Simulation summary

r2SCAN run on amorphous Ga2O3, Ga atom (bonded to 4 O; 3.61 Å from the defect) at an O vacancy (charge 0; the missing O was bonded to 3 Ga; nearest metals Ga at 1.6 Å, Ga at 1.6 Å, Ga at 1.9 Å, Ga at 3.4 Å and Ga at 3.5 Å) (remark: not checked against measurements; a learned potential made the glass; with the core hole its sign may differ) finished: initial-state Ga 1s binding energy relative to the average for gallium in the defect-free film = 0.37 eV, defect-induced initial-state shift in the Ga 1s binding energy of the same atom = -0.07 eV
r2SCAN run on amorphous indium gallium oxide with an atomic In:Ga ratio of 1:1, Ga atom (bonded to 4 O; 3.67 Å from the defect) at an O vacancy (charge +2; the missing O was bonded to 2 In and 1 Ga; nearest metals In at 2.1 Å, Ga at 2.5 Å, In at 2.6 Å, In at 3.2 Å and In at 3.3 Å) (remark: not checked against measurements; a learned potential made the glass; includes a lasting rearrangement of the glass; without the cell's charged background, about 0.2 eV higher per unit of positive charge; with the core hole its sign may differ) finished: initial-state Ga 1s binding energy relative to the average for gallium in the defect-free film = 0.21 eV, defect-induced initial-state shift in the Ga 1s binding energy of the same atom = 0.00 eV
r2SCAN run on low-density non-crystalline InGaZnO₄ (mass density 5.24 g/cm³), Ga atom (bonded to 4 O; 3.73 Å from the defect) at interstitial H (charge +1; as a hydroxyl; nearest metals Ga at 2.4 Å, Zn at 2.5 Å, Ga at 2.7 Å, Ga at 3.4 Å and Zn at 3.5 Å) (remark: not checked against measurements; a learned potential made the glass; without the cell's charged background, about 0.2 eV higher per unit of positive charge; with the core hole its sign may differ) finished: initial-state Ga 1s binding energy relative to the average for gallium in the defect-free film = 0.44 eV, defect-induced initial-state shift in the Ga 1s binding energy of the same atom = 0.00 eV
r2SCAN run on amorphous In-Ga-Zn oxide (In:Ga:Zn = 2:2:1), Ga atom (bonded to 5 O; 2.53 Å from the defect) at interstitial H (charge +1; as a hydroxyl; nearest metals Ga at 2.2 Å, Ga at 2.5 Å, Ga at 2.7 Å, In at 2.8 Å and Ga at 3.3 Å) (remark: not checked against measurements; a learned potential made the glass; without the cell's charged background, about 0.2 eV higher per unit of positive charge; with the core hole its sign may differ) finished: initial-state Ga 1s binding energy relative to the average for gallium in the defect-free film = 0.00 eV, defect-induced initial-state shift in the Ga 1s binding energy of the same atom = 0.08 eV
r2SCAN run on amorphous In-Ga-Zn-O (In:Ga:Zn = 1:3:6), Ga atom (bonded to 4 O; 3.27 Å from the defect) at an O vacancy (charge 0; the missing O was bonded to 1 In and 2 Zn; nearest metals Zn at 1.6 Å, Zn at 1.7 Å, In at 1.9 Å, Zn at 3.0 Å and Zn at 3.0 Å) (remark: not checked against measurements; a learned potential made the glass; with the core hole its sign may differ) finished: initial-state Ga 1s binding energy relative to the average for gallium in the defect-free film = -0.11 eV, defect-induced initial-state shift in the Ga 1s binding energy of the same atom = 0.16 eV
r2SCAN run on amorphous indium gallium oxide with an atomic In:Ga ratio of 3:1, Ga atom (bonded to 4 O; 3.40 Å from the defect) at an O vacancy holding one H (charge -1; as H on metal; the missing O was bonded to 3 In and 1 Ga; nearest metals Ga at 1.6 Å, In at 2.3 Å, In at 2.6 Å, In at 3.0 Å and In at 3.6 Å) (remark: not checked against measurements; a learned potential made the glass; it may ionize in a larger cell; metals trap two of the electrons, and in HSE06 such forms are almost never as stable as charge +1; without the cell's charged background, about 0.2 eV higher per unit of positive charge; with the core hole its sign may differ) finished: initial-state Ga 1s binding energy relative to the average for gallium in the defect-free film = -0.11 eV, defect-induced initial-state shift in the Ga 1s binding energy of the same atom = 0.14 eV
r2SCAN run on amorphous In-Ga-Zn oxide (In:Ga:Zn = 5:1:3), Ga atom (bonded to 5 O; 4.00 Å from the defect) at an O vacancy (charge 0; the missing O was bonded to 1 Ga and 2 Zn; nearest metals Ga at 1.6 Å, Zn at 1.7 Å, Zn at 1.7 Å, Zn at 3.0 Å and Zn at 3.2 Å) (remark: not checked against measurements; a learned potential made the glass; with the core hole its sign may differ) finished: initial-state Ga 1s binding energy relative to the average for gallium in the defect-free film = 0.20 eV, defect-induced initial-state shift in the Ga 1s binding energy of the same atom = -0.01 eV
r2SCAN run on amorphous gallium zinc oxide with an atomic Ga:Zn ratio of 2:1, Ga atom (neighbours O at 1.86, 1.97, 1.99 and 1.99 Å; H at 1.62 Å; nearest metal Ga at 2.69 Å; 1.62 Å from the defect) at an O vacancy holding one H (charge -1; as H on metal; the missing O was bonded to 3 Ga; nearest metals Ga at 1.8 Å, Ga at 2.4 Å, Ga at 2.5 Å, Ga at 2.6 Å and Zn at 3.0 Å) (remark: not checked against measurements; a learned potential made the glass; metals trap two of the electrons, and in HSE06 such forms are almost never as stable as charge +1; without the cell's charged background, about 0.2 eV higher per unit of positive charge; with the core hole its sign may differ) finished: initial-state Ga 1s binding energy relative to the average for gallium in the defect-free film = -0.60 eV, defect-induced initial-state shift in the Ga 1s binding energy of the same atom = -0.17 eV
r2SCAN run on amorphous In-Ga-Zn-O (In:Ga:Zn = 1:4:1), Ga atom (bonded to 5 O; 3.29 Å from the defect) at interstitial H (charge -1; as a hydroxyl; nearest metals Ga at 2.4 Å, Ga at 2.5 Å, Ga at 2.9 Å, In at 3.1 Å and Ga at 3.3 Å) (remark: not checked against measurements; a learned potential made the glass; metals trap two of the electrons, and in HSE06 such forms are almost never as stable as charge +1; without the cell's charged background, about 0.2 eV higher per unit of positive charge; with the core hole its sign may differ) finished: initial-state Ga 1s binding energy relative to the average for gallium in the defect-free film = 0.19 eV, defect-induced initial-state shift in the Ga 1s binding energy of the same atom = 0.22 eV
r2SCAN run on amorphous In-Ga-Zn-O (In:Ga:Zn = 4:1:1), Ga atom (bonded to 4 O; 2.85 Å from the defect) at an O vacancy holding one H (charge -1; as H on metal; the missing O was bonded to 1 In and 2 Ga; nearest metals Zn at 1.7 Å, In at 1.8 Å, In at 2.3 Å, In at 2.4 Å and Ga at 3.5 Å) (remark: not checked against measurements; a learned potential made the glass; metals trap two of the electrons, and in HSE06 such forms are almost never as stable as charge +1; without the cell's charged background, about 0.2 eV higher per unit of positive charge; with the core hole its sign may differ) finished: initial-state Ga 1s binding energy relative to the average for gallium in the defect-free film = -0.14 eV, defect-induced initial-state shift in the Ga 1s binding energy of the same atom = -0.20 eV
r2SCAN run on amorphous In-Ga-Zn-O (In:Ga:Zn = 1:2:1), Ga atom (neighbours O at 1.85, 1.86, 1.88 and 2.28 Å; H at 1.66 Å; nearest metal Ga at 2.87 Å; 1.66 Å from the defect) at an O vacancy holding two H (charge 0; as two H on metals; the missing O was bonded to 1 In, 2 Ga and 1 Zn; nearest metals Zn at 1.9 Å, Ga at 2.0 Å, In at 2.2 Å, Ga at 3.0 Å and Ga at 3.2 Å) (remark: not checked against measurements; a learned potential made the glass; includes a lasting rearrangement of the glass; with the core hole its sign may differ) finished: initial-state Ga 1s binding energy relative to the average for gallium in the defect-free film = -0.04 eV, defect-induced initial-state shift in the Ga 1s binding energy of the same atom = 0.04 eV
r2SCAN run on amorphous In-Ga-Zn-O (In:Ga:Zn = 1:3:2), Ga atom (bonded to 4 O; to 5 O without the defect; 2.24 Å from the defect) at an O vacancy holding one H (charge +1; as H on metal; the missing O was bonded to 3 Ga and 1 Zn; nearest metals Ga at 1.8 Å, Ga at 2.2 Å, Ga at 2.3 Å, Zn at 2.3 Å and Ga at 2.9 Å) (remark: not checked against measurements; a learned potential made the glass; without the cell's charged background, about 0.2 eV higher per unit of positive charge; with the core hole its sign may differ) finished: initial-state Ga 1s binding energy relative to the average for gallium in the defect-free film = 0.44 eV, defect-induced initial-state shift in the Ga 1s binding energy of the same atom = 0.43 eV
r2SCAN run on amorphous In-Ga-Zn-O (In:Ga:Zn = 1:1:4), Ga atom (bonded to 4 O; 3.60 Å from the defect) at an O vacancy holding one H (charge +1; as H on metal; the missing O was bonded to 1 In and 3 Zn; nearest metals Zn at 1.7 Å, Zn at 1.9 Å, In at 2.2 Å, Zn at 2.5 Å and Ga at 3.6 Å) (remark: not checked against measurements; a learned potential made the glass; without the cell's charged background, about 0.2 eV higher per unit of positive charge; with the core hole its sign may differ) finished: initial-state Ga 1s binding energy relative to the average for gallium in the defect-free film = -0.48 eV, defect-induced initial-state shift in the Ga 1s binding energy of the same atom = 0.08 eV
r2SCAN run on amorphous indium gallium oxide with an atomic In:Ga ratio of 2:1, Ga atom (bonded to 4 O; 2.93 Å from the defect) at interstitial H (charge -1; as H on metal; nearest metals In at 1.9 Å, Ga at 2.4 Å, In at 2.6 Å, Ga at 2.9 Å and In at 3.0 Å) (remark: not checked against measurements; a learned potential made the glass; usually not the lowest form at this charge; without the cell's charged background, about 0.2 eV higher per unit of positive charge; with the core hole its sign may differ) finished: initial-state Ga 1s binding energy relative to the average for gallium in the defect-free film = -0.04 eV, defect-induced initial-state shift in the Ga 1s binding energy of the same atom = -0.02 eV
r2SCAN run on amorphous In-Ga-Zn-O (In:Ga:Zn = 10:1:1), Ga atom (bonded to 5 O; 2.81 Å from the defect) at interstitial H (charge -1; as a hydroxyl; nearest metals In at 2.6 Å, Ga at 2.6 Å, Ga at 2.8 Å, In at 2.8 Å and In at 3.1 Å) (remark: not checked against measurements; a learned potential made the glass; it may ionize in a larger cell; metals trap two of the electrons, and in HSE06 such forms are almost never as stable as charge +1; includes a lasting rearrangement of the glass; without the cell's charged background, about 0.2 eV higher per unit of positive charge; with the core hole its sign may differ) finished: initial-state Ga 1s binding energy relative to the average for gallium in the defect-free film = 0.45 eV, defect-induced initial-state shift in the Ga 1s binding energy of the same atom = 0.21 eV
r2SCAN run on amorphous In-Ga-Zn oxide (In:Ga:Zn = 3:1:2), Ga atom (with a share of the trapped electrons; neighbours O at 1.88, 1.88 and 1.94 Å; nearest metal In at 2.84 Å; 1.5 Å from the defect) at an O vacancy (charge 0; the missing O was bonded to 2 In and 1 Ga; nearest metals Ga at 1.5 Å, In at 1.8 Å, In at 2.5 Å, Ga at 3.4 Å and Zn at 3.5 Å) (remark: not checked against measurements; a learned potential made the glass; with the core hole its sign may differ) finished: initial-state Ga 1s binding energy relative to the average for gallium in the defect-free film = 0.44 eV, defect-induced initial-state shift in the Ga 1s binding energy of the same atom = 0.36 eV
r2SCAN run on amorphous In-Ga-Zn-O (In:Ga:Zn = 4:2:3), Ga atom (bonded to 4 O; 3.58 Å from the defect) at interstitial H (charge -1; as H on metal; nearest metals In at 1.9 Å, In at 2.1 Å, In at 3.0 Å, Zn at 3.3 Å and Ga at 3.6 Å) (remark: not checked against measurements; a learned potential made the glass; usually not the lowest form at this charge; without the cell's charged background, about 0.2 eV higher per unit of positive charge; with the core hole its sign may differ) finished: initial-state Ga 1s binding energy relative to the average for gallium in the defect-free film = 0.01 eV, defect-induced initial-state shift in the Ga 1s binding energy of the same atom = -0.01 eV
r2SCAN run on amorphous In-Ga-Zn oxide (In:Ga:Zn = 3:2:1), Ga atom (bonded to 6 O; 2.44 Å from the defect) at interstitial H (charge +1; as a hydroxyl; nearest metals Ga at 2.4 Å, In at 2.6 Å, Zn at 2.6 Å, Ga at 2.8 Å and In at 3.1 Å) (remark: not checked against measurements; a learned potential made the glass; without the cell's charged background, about 0.2 eV higher per unit of positive charge; with the core hole its sign may differ) finished: initial-state Ga 1s binding energy relative to the average for gallium in the defect-free film = -0.13 eV, defect-induced initial-state shift in the Ga 1s binding energy of the same atom = 0.14 eV
r2SCAN run on amorphous In-Ga-Zn-O (In:Ga:Zn = 2:1:1), Ga atom (bonded to 4 O; 3.80 Å from the defect) at an O vacancy holding two H (charge +2; as one H on metal and a hydroxyl; the missing O was bonded to 3 In and 1 Zn; nearest metals Zn at 1.8 Å, In at 2.1 Å, In at 2.4 Å, In at 2.4 Å and Ga at 3.8 Å) (remark: not checked against measurements; a learned potential made the glass; without the cell's charged background, about 0.2 eV higher per unit of positive charge; with the core hole its sign may differ) finished: initial-state Ga 1s binding energy relative to the average for gallium in the defect-free film = 0.29 eV, defect-induced initial-state shift in the Ga 1s binding energy of the same atom = 0.24 eV